DFT results

HSE06 predicts that Si self-diffusion in bulk diamond-cubic Si (charge 0) (remark: not checked against measurements) has a silicon self-interstitial formation energy of 4.18 eV.